First-principles data

Within r²SCAN+rVV10, F-43m CuI(110) on F-43m NbFeSb(110), fit 2 is found to have a work of separation per unit area of 1.32 J m⁻², a shortest film–substrate distance of 2.44 Å and an interface dipole potential of 0.245 eV. Cmcm Hf3AlN(010) on Fm-3m CaO(100) was studied in r²SCAN+rVV10, where its shortest film–substrate distance equals 2.21 Å and its interface dipole potential equals 3.82 eV.